[LDA] InAu2Bi (P-1) (remark: doubtful: it includes the strain energy of another functional's geometry): energy relative to the Pmmn order = -1.024 meV/atom
[r2SCAN] ordered Ta1.5Nb0.5O5 (Cm), ε_biax = +1.6% in the (001) plane, all other strains zero: computed band gap = 2.2 eV
[r2SCAN] Ba2IrAu (R3m), ε_biax = +2.4% in the (0001) plane (remark: doubtful): energy relative to the unstrained cell = 11.37 meV/atom
[PBEsol] CdAl2C (P6_3/mmc): volume = 14 Å³/atom